Compound  Space group  System  Theory  Result
(2 0 1)-oriented LaIrSb3 surface  #57  -  r²SCAN  vacuum work function 4.09 eV
AgZn2GaSe4  #121  carriers: electrons  a thermal average over PBEsol's bands (fitted to HSE06's)  electron conductivity mass m*c from the HSE06 band structure 0.136 m_e